Computed values

Compound  Symmetry  Functional  Volume [Å3/atom]
CsPb2NpCl8  P-1  r²SCAN+rVV10  32.1
Ca₃Ag intermetallic  Pnma  DFT (r2SCAN)  34.4